Ga<sub>4</sub>Se<sub>3</sub>S [C2/m, monoclinic], neutral selenium-on-gallium antisite (site 4 of 4), 32-site supercell; r2SCAN0 (remark: doubtful); computed widest band gap in the vicinity of the Fermi level: 1.806 eV